Calculated properties

NaBiTe₂ (R3̄m) / LAK (remark: doubtful: it includes the strain energy of another functional's geometry) / E_form: -0.51 eV per atom
LuIn₃ (Pm3̄m) / LDA / E_form: -0.42 eV per atom
NaAu₂ (Fd3̄m) / PET-OMAD-S (machine-learned potential) / E_form: -0.31 eV per atom
φ-AgIn₂ (I4/mcm) / PBEsol / E_form: -0.05 eV per atom